Simulation summary

Q: What does r2SCAN+rVV10 give for C12H12N2O16Yb2 in P-1?
A: The EFG Vzz (N) is -7.91 ×10²¹ V/m², the nitrogen electric field gradient (EFG) asymmetry parameter is 0.08, the magnitude of CQ(N) is 3.91 MHz and the highest nuclear quadrupole resonance frequency of nitrogen is 3.01 MHz.

Q: What does r2SCAN+rVV10 give for InTi5Te8 (indium titanium telluride) in C2/m?
A: The EFG Vzz (In) is -2.81 ×10²¹ V/m², the indium electric field gradient (EFG) asymmetry parameter is 0.26, the magnitude of CQ(In) is 52.4 MHz and the highest nuclear quadrupole resonance frequency of indium is 8.69 MHz.

Task: estimate the r2SCAN result for Hf2TaB6 (hafnium tantalum boride) in P6/mmm.
Answer: EFG Vzz (Hf) 8.81 ×10²¹ V/m², hafnium electric field gradient (EFG) asymmetry parameter 0.00, magnitude of CQ(Hf) 718 MHz, highest nuclear quadrupole resonance frequency of hafnium 154 MHz, EFG Vzz (Ta) 13.0 ×10²¹ V/m² and tantalum electric field gradient (EFG) asymmetry parameter 0.00

Task: estimate the r2SCAN+U result for KCdNpCl6 (potassium cadmium neptunium chloride) in P-31c.
Answer: EFG Vzz (Cl) -5.22 ×10²¹ V/m², chlorine electric field gradient (EFG) asymmetry parameter 0.88, magnitude of CQ(Cl) 10.3 MHz and highest nuclear quadrupole resonance frequency of chlorine 5.78 MHz

Q: What does r2SCAN give for Hf5Ga3S (hafnium gallium sulfide) in P6_3/mcm?
A: The EFG Vzz (Ga) is 5.17 ×10²¹ V/m², the gallium electric field gradient (EFG) asymmetry parameter is 0.17, the magnitude of CQ(Ga) is 21.4 MHz, the highest nuclear quadrupole resonance frequency of gallium is 10.7 MHz, the EFG Vzz (S) is -3.19 ×10²¹ V/m² and the sulfur electric field gradient (EFG) asymmetry parameter is 0.00.

Q: What does r2SCAN give for Ta2FeB2 (tantalum iron boride) in Cmmm?
A: The EFG Vzz (Ta) is -5.99 ×10²¹ V/m², the tantalum electric field gradient (EFG) asymmetry parameter is 0.57, the magnitude of CQ(Ta) is 459 MHz, the highest nuclear quadrupole resonance frequency of tantalum is 94.9 MHz, the EFG Vzz (Fe) is -1.00 ×10²¹ V/m² and the iron electric field gradient (EFG) asymmetry parameter is 0.73.

Q: What does r2SCAN give for AgScF4 in Cmmm?
A: The EFG Vzz (Ag) is -4.46 ×10²¹ V/m², the silver electric field gradient (EFG) asymmetry parameter is 0.80, the EFG Vzz (Sc) is 5.58 ×10²¹ V/m², the scandium electric field gradient (EFG) asymmetry parameter is 0.92, the magnitude of CQ(Sc) is 29.7 MHz and the highest nuclear quadrupole resonance frequency of scandium is 5.79 MHz.

Task: estimate the r2SCAN result for UCoH6 (uranium cobalt hydride) in R-3m.
Answer: EFG Vzz (Co) -1.59 ×10²¹ V/m², cobalt electric field gradient (EFG) asymmetry parameter 0.03, magnitude of CQ(Co) 16.1 MHz, highest nuclear quadrupole resonance frequency of cobalt 3.46 MHz, EFG Vzz (H) 0.94 ×10²¹ V/m² and hydrogen electric field gradient (EFG) asymmetry parameter 0.49

Task: estimate the r2SCAN result for Y2IrPdC (yttrium iridium palladium carbide) in P4/mmm.
Answer: EFG Vzz (C) -3.65 ×10²¹ V/m² and carbon electric field gradient (EFG) asymmetry parameter 0.00

Q: What does r2SCAN+rVV10 give for TlBiHgCl6 (thallium bismuth mercury chloride) in P-31c?
A: The EFG Vzz (Cl) is -9.58 ×10²¹ V/m², the chlorine electric field gradient (EFG) asymmetry parameter is 0.35, the magnitude of CQ(Cl) is 18.9 MHz and the highest nuclear quadrupole resonance frequency of chlorine is 9.66 MHz.

Task: estimate the r2SCAN+U result for BiMn2O6P in Pnma.
Answer: EFG Vzz (Bi) -44.4 ×10²¹ V/m², bismuth electric field gradient (EFG) asymmetry parameter 0.30, magnitude of CQ(Bi) 453 MHz, highest nuclear quadrupole resonance frequency of bismuth 74.9 MHz, EFG Vzz (P) -0.67 ×10²¹ V/m² and phosphorus electric field gradient (EFG) asymmetry parameter 0.60

Q: What does r2SCAN give for Mg3ZrAu2 in Pmc21?
A: The EFG Vzz (Zr) is 3.58 ×10²¹ V/m², the zirconium electric field gradient (EFG) asymmetry parameter is 0.84, the magnitude of CQ(Zr) is 15.2 MHz and the highest nuclear quadrupole resonance frequency of zirconium is 4.14 MHz.

Q: What does r2SCAN+rVV10 give for CrTa4Se4 (chromium tantalum selenide) in Pbam?
A: The EFG Vzz (Cr) is 2.77 ×10²¹ V/m², the chromium electric field gradient (EFG) asymmetry parameter is 0.09, the magnitude of CQ(Cr) is 10.0 MHz and the highest nuclear quadrupole resonance frequency of chromium is 5.03 MHz.

Q: What does r2SCAN give for Hf2Zr4Ga3C3 (hafnium zirconium gallium carbide) in C2/c?
A: The EFG Vzz (Hf) is 6.58 ×10²¹ V/m², the hafnium electric field gradient (EFG) asymmetry parameter is 0.06, the magnitude of CQ(Hf) is 536 MHz and the highest nuclear quadrupole resonance frequency of hafnium is 115 MHz.

Q: What does r2SCAN give for Ac2PaSnN5 in Cmc21?
A: The EFG Vzz (Pa) is -54.8 ×10²¹ V/m², the protactinium electric field gradient (EFG) asymmetry parameter is 0.52, the EFG Vzz (Sn) is 8.45 ×10²¹ V/m² and the tin electric field gradient (EFG) asymmetry parameter is 0.16.

Q: What does r2SCAN+rVV10 give for H6SeSi2 in P4_32_12?
A: The EFG Vzz (Se) is -30.4 ×10²¹ V/m² and the selenium electric field gradient (EFG) asymmetry parameter is 0.43.